{"compound": "vacuum-separated HfO2 (011) slab containing 6 cation planes and constructed from the non-centrosymmetric orthorhombic structure (space group Pca2_1)", "system": "polar c axis, bare surfaces", "method": "PBEsol on r2SCAN+rVV10 geometries", "remark": "not checked against measurements", "parent-crystal ΔE vs. bulk monoclinic (P21/c) [meV per cation]": 60.0}